{"formula": "bare Ru(0001)", "case": "reaction Rh(acac)3 → C15H20O6Rh* + H* (by C-H scission; Rh(acac)3 = tris(acetylacetonato)rhodium), 1.57 nm² cell, gas at 10 Pa", "xc": "transition-state theory on rev-vdW-DF2//r2SCAN+rVV10", "remark": "this method missed its lab check on sticking probabilities; with estimated vibrations", "log10(k_rev/s⁻¹) at 250 °C": 5.2, "log10 of the reactive sticking coefficient at 250 °C": 0.0}
{"formula": "clean (100)-oriented TiN surface", "case": "reaction SiH3(NSi2H6) → SiH3* + NSi2H6* at a full inhibitor layer of butanethiol (bound by BuSH → C4H9S* + ½ H2; 5.6 per nm²), in-plane cell area 1.78 nm², pressure of the gas 10 Pa", "xc": "transition-state theory on optB88-vdW//r2SCAN+rVV10", "remark": "not checked against measurements; from a constrained structure, not a true saddle; the inhibitors move aside, over an unknown barrier; the reference layer relaxed to a lower form; with estimated vibrations", "log k (base 10, k in s⁻¹) for the surface reaction from the adsorbed state at 250 °C": -39.9}
{"formula": "bare a-Al2O3", "case": "reaction [C6H5N]H* + Ru(EtCp)2 → [C6H5N]Ru(EtCp)* + EtCpH (Ru(EtCp)2 = bis(ethylcyclopentadienyl)ruthenium) at a full inhibitor layer of aniline (bound by aniline → C6H6N* + H*; 2.7 per nm²), less one molecule per cell,, in-plane cell area 1.11 nm², pressure of the gas 10 Pa", "xc": "transition-state theory on optB88-vdW//r2SCAN+rVV10", "remark": "not checked against measurements; one patch of a glass that a learned potential made; with estimated vibrations", "log10(k_rev/s⁻¹) at 250 °C": 0.3, "EA (Arrhenius) for volatile product desorption at 250 °C [eV]": 0.83, "250 °C desorption rate constant of the gaseous product, as log10(k/s⁻¹)": 9.9, "log10 of the reactive sticking coefficient at 250 °C": -24.8}
{"formula": "Si0.5Ge0.5(100)-(2×1), with one Cl on each dimer atom", "case": "reaction PH2(tBu) → PH(tBu)* + H* (PH2(tBu) = (tert-butyl)phosphine), 1.22 nm² cell", "xc": "ωB97M-V//r2SCAN+rVV10", "remark": "not checked against measurements; one random arrangement of the alloy", "energy change of reaction from isolated reactants to adsorbed products [eV]": 0.14}
{"formula": "Mo(110) (clean surface)", "case": "reaction [C5H4N]* + MoO2Cl2 → Cl* + [C5H4N]MoO2Cl* at a full inhibitor layer of pyridine (bound by pyridine → C5H4N* + ½ H2; 4.6 per nm²), 1.54 nm² supercell", "xc": "rev-vdW-DF2//r2SCAN+rVV10", "remark": "not checked against measurements; from a constrained structure, not a true saddle", "ΔE‡ relative to the separated reactants [eV]": 0.27}
{"formula": "amorphous HfO2 with 6.7 OH/nm²", "case": "(cyclopentadienyl)tris(dimethylamido)hafnium adsorbed on a full inhibitor layer of 1,2,4-triazole (bound by triazole + OH* → C2H2N3* + H2O; 4.2 per nm²), in-plane cell area 1.19 nm², pressure of the gas 10 Pa", "xc": "transition-state theory on HSE06-D3(BJ)//r2SCAN+rVV10", "remark": "not checked against measurements; one patch of a glass that a learned potential made; with estimated vibrations", "log10 of the equilibrium fractional coverage by the intact molecule at 250 °C, ignoring reactions": -11.5}
{"formula": "unpassivated Ge(100) with a p(2×2) asymmetric-dimer structure compared to a-SiO2 with 4.1 OH sites per square nanometer", "case": "initial uptake of SiCl4 with no inhibitor, precursor pressure at the surface 10 Pa", "xc": "transition-state theory on optB88-vdW//r2SCAN+rVV10 (no better than guessing on published processes)", "remark": "r2SCAN+rVV10 missed its lab check on sticking probabilities; first steps on ideal surfaces, not a film's selectivity; one patch of a glass that a learned potential made; the limits are for a further step that takes 1 s or no time; the reference surface relaxed to a lower form; the slab has a lower form; this approach missed its lab check on selectivity; uptake on bare Ge may be too low", "lower bound on log10 of the ratio of the uptake rate on bare Ge to that on SiO2 at 600 °C": 0.4, "upper limit of the log10 uptake rate ratio, bare Ge vs. SiO2, at 500 °C": 3.9, "upper limit of the log10 uptake rate ratio, bare Ge vs. SiO2, at 600 °C": 3.5}
{"formula": "O-precovered W(110) (θ = 0.5 ML, threefold hollows, 2×1 structure)", "case": "reaction Ru(tmm)(CO)3 → Ru(tmm)(CO)2* + CO* (Ru(tmm)(CO)3 = tricarbonyl(trimethylenemethane)ruthenium), 1.13 nm² supercell", "xc": "r2SCAN+rVV10", "remark": "this method missed its lab check on barriers; a bond of the adsorbed molecule is much longer than in the gas; a lower path may exist; a lower, reacted state exists; the saddle may be that of another motion", "reaction barrier from the adsorbed state [eV]": 0.25}
{"formula": "Si(100)-(2×1), with one OH and one H on each dimer, and every OH on the same side of the row", "case": "reaction Si-H* + RuCp2 → Si-Ru(C5H5)* + CpH (with further changes of bonds; RuCp2 = bis(cyclopentadienyl)ruthenium), 1.18 nm² cell", "xc": "optB88-vdW//r2SCAN+rVV10", "remark": "not checked against measurements; the gaseous product is hardly bound there", "energy change of reaction from isolated reactants to adsorbed products [eV]": 1.13}
{"formula": "Pt(111) (clean surface)", "case": "reaction Hf(NMe2)4 → Hf(NMe2)3* + NMe2* (Hf(NMe2)4 = tetrakis(dimethylamido)hafnium) at a full inhibitor layer of butylphosphonic acid (bound by BuPO3H2 → PC4H10O3* + ½ H2; 4.8 per nm²), in-plane cell area 1.67 nm², pressure of the gas 10 Pa", "xc": "transition-state theory on optB88-vdW//r2SCAN+rVV10", "remark": "not checked against measurements; a surface atom is drawn up, over an unknown barrier; from a constrained structure, not a true saddle; the final products' energy is unknown; the inhibitors move aside, over an unknown barrier; with estimated vibrations", "lg(r_net / s⁻¹) per site, competing pathways excluded, T = 150 °C": -33.7, "lg(r_net / s⁻¹) per site, competing pathways excluded, T = 250 °C": -28.7, "lg(r_net / s⁻¹) per site, competing pathways excluded, T = 350 °C": -25.3}
{"formula": "clean C54-TiSi2(001) surface", "case": "H2 adsorbed on a full inhibitor layer of butanethiol (bound by BuSH → C4H9S* + H*; 5.1 per nm²), 1.57 nm² supercell", "xc": "transition-state theory on r2SCAN+rVV10", "remark": "this method missed its lab check on layers' densities and losses; the slab has a lower form", "log10(ν_des / s⁻¹) for desorption of the intact molecule at 250 °C": 11.7, "log10(k_des/s⁻¹) for molecular desorption at 150 °C": 12.4, "log10(k_des/s⁻¹) for molecular desorption at 250 °C": 12.3, "log10(k_des/s⁻¹) for molecular desorption at 350 °C": 12.2, "log10(k_des/s⁻¹) for molecular desorption at 450 °C": 12.1}
{"formula": "hydroxylated rutile SnO2(110), with 4.7 terminal OH and 4.7 bridging OH per nm²", "case": "reaction C3H9OSi* + H* → C3H10OSi at a full inhibitor layer of (dimethylamino)trimethylsilane (bound by SiMe3(NMe2) + H* → SiC3H9* + C2H7N; 2.3 per nm²), 1.29 nm² cell", "xc": "transition-state theory on optB88-vdW//r2SCAN+rVV10", "remark": "r2SCAN+rVV10 missed its lab check on layers' densities and losses; no saddle was found; sensitive to the slab's thickness", "lg(r_net / s⁻¹) per site, competing pathways excluded, T = 150 °C": -9.4, "lg(r_net / s⁻¹) per site, competing pathways excluded, T = 250 °C": -4.0, "lg(r_net / s⁻¹) per site, competing pathways excluded, T = 350 °C": -0.4, "lg(r_net / s⁻¹) per site, competing pathways excluded, T = 450 °C": 2.2}
{"formula": "α-cristobalite SiO2(101) with 4.9 Si-H per nm²", "case": "reaction Si-H* + RuCp2 → Si-Ru(C5H5)* + CpH (RuCp2 = bis(cyclopentadienyl)ruthenium), 1.63 nm² cell", "xc": "r2SCAN+rVV10", "length of the new Ru-Si bond in the product [Å]": 2.32}
{"formula": "OH-covered wurtzite CoO(0001) (5.7 bridging OH/nm²) as a model for the native oxide on Co", "case": "reaction Mo(C6H6)2 → Mo(C6H6)* + C6H6, 1.40 nm² supercell", "xc": "HSE06-D3(BJ)//r2SCAN+rVV10", "remark": "r2SCAN+rVV10 missed its lab check on barriers; a lower path may exist", "reaction barrier from the adsorbed state [eV]": 1.09}
{"formula": "Co(0001), with a full layer of H in fcc hollows", "case": "reaction Mo(CO)6 → Mo(CO)5* + CO*, 0.84 nm² cell, gas at 10 Pa", "xc": "transition-state theory on optB88-vdW//r2SCAN+rVV10", "remark": "r2SCAN+rVV10 missed its lab check on sticking probabilities; another reaction may be faster", "Arrhenius activation energy Ea with the adsorbed state as initial state, T = 250 °C [eV]": 1.24, "log k (base 10, k in s⁻¹) for the surface reaction from the adsorbed state at 250 °C": 0.1, "log10(k_rev/s⁻¹) at 250 °C": 5.9, "log10 of the gross forward rate per site in s⁻¹ at 250 °C, not corrected for the reverse reaction": -8.2}
{"formula": "Cu(111) (clean surface)", "case": "reaction [C6H6N]* + AlCl3 → Cl* + [C6H6N]AlCl2 at a full inhibitor layer of aniline (bound by aniline → C6H6N* + ½ H2; 5.4 per nm²), in-plane cell area 1.48 nm², pressure of the gas 10 Pa", "xc": "transition-state theory on optB88-vdW//r2SCAN+rVV10", "remark": "not checked against measurements; a lower path may exist; a surface atom is drawn up, over an unknown barrier; an inhibitor lifts off the surface, over an unknown barrier; from a constrained structure, not a true saddle; includes a rearrangement of the surface; with estimated vibrations", "log k (base 10, k in s⁻¹) for the surface reaction from the adsorbed state at 250 °C": -10.5}